DFT results

With r2SCAN, we obtain for monoclinic ErBiSe3 (P21/m, monoclinic) a VBM shift per unit temperature at 300 K excluding lattice expansion of 0.15 meV/K, a zero-point shift ΔE_VBM without lattice expansion of 46 meV and a VB edge energy shift ΔE_v at 300 K excluding lattice expansion of 77 meV.